With r²SCAN, we obtain for orthorhombic Sc6NiRh2 in Fmmm, No. 69 an electron occupation of the 3d subshell per scandium atom of 1.8, a barycentre of the filled part of the Sc 3d band referenced to the Fermi energy of -1.64 eV, an electron occupation of the 3d subshell per nickel atom of 8.8, a barycentre of the filled part of the Ni 3d band referenced to the Fermi energy of -2.16 eV, an electron occupation of the 4d subshell per rhodium atom of 8.4 and a barycentre of the filled part of the Rh 4d band referenced to the Fermi energy of -2.90 eV.